Calculated properties

Task: estimate the r2SCAN on HSE06 geometries result for Al-site Hf in wurtzite AlN (P6_3mc, #186) (charge 0, spin 1/2, about Cs symmetry, nucleus: N with 3 Al at 1.87 to 1.90 Å and 1 Hf at 2.12 Å, 2.12 Å from the atom with the most spin) (remark: in a test radical the isotropic part was over 25% off the all-electron value).
Answer: isotropic part of the nitrogen-14 hyperfine tensor 16.9 MHz and ¹⁴N anisotropic hyperfine constant b (A∥ = a + 2b) 1.44 MHz

Q: What does PBEsol on HSE06 geometries give for Ga-site Re in wurtzite GaN (charge +1, spin 1/2, about Cs symmetry, nucleus: N with 1 Re at 1.93 Å and 3 Ga at 1.98 to 2.00 Å, 1.93 Å from the atom with the most spin, mean of 2 alike)?
A: The isotropic part of the nitrogen-14 hyperfine tensor is -1.76 MHz, the ¹⁴N anisotropic hyperfine constant b (A∥ = a + 2b) is 2.45 MHz and the integrated spin magnetization in the atom's Voronoi volume is 0.055 electrons.

Q: What does PBEsol on HSE06 geometries give for Mg on B's site next to a vacancy of N in h-BN (P63/mmc) (at the measured lattice, charge -1, spin 1/2, about Cs symmetry, nucleus: N with 3 B at 1.46 to 1.55 Å, 1.55 Å from the atom with the most spin, mean of 2 alike)?
A: The isotropic part of the nitrogen-14 hyperfine tensor is -1.79 MHz, the ¹⁴N anisotropic hyperfine constant b (A∥ = a + 2b) is 1.21 MHz, the ¹⁴N nuclear quadrupole coupling constant is 1.00 MHz and the integrated spin magnetization in the atom's Voronoi volume is 0.021 electrons.